Formula & Symmetry & Functional & Result \\
\hline
LiCuSnS3 & P21/m & r2SCAN & E_f -0.69 eV atom⁻¹ \\
Sr3Sc4O9 & R3 & r²SCAN shifted to the HSE06 gap & direct optical absorption onset E_onset at 1 μm⁻¹ 5.19 eV; calculated onset–gap separation (E_onset − E_gap) 0.12 eV; direct optical absorption onset E_onset at 10 μm⁻¹ 5.35 eV; direct optical absorption coefficient α at λ = 589 nm 0.00 per μm; ideal solar cell efficiency for a 0.5 μm thick absorber with direct absorption only 0.0 % \\
Tl2BaSe2 & R-3m & r²SCAN+rVV10 & splitting of the top two valence bands 1.10 eV \\
Pt2PdIn & I-4m2 & r2SCAN & interband part of Im ε(ω) at a photon energy of 3 eV 12; interband part of Im ε(ω) at a photon energy of 5 eV 5.5 \\
KLiNpBr6 & P-31c & r²SCAN+U & Br 4p-band center vs. VBM (occupied states) -1.16 eV \\
Y4SiPS2 & P2/m & r2SCAN & average QTAIM atomic volume of Y 15.4 Å3; average QTAIM atomic volume of Si 32.4 Å3; average QTAIM atomic volume of P 30.6 Å3; average QTAIM atomic volume of S 28.7 Å3 \\
K2AsS3 & C2/m & HSE06 & calculated electronic band gap 3.03 eV \\
BiMgTi(PO4)3 & R3c & r2SCAN & r2SCAN gap without SOC 2.13 eV \\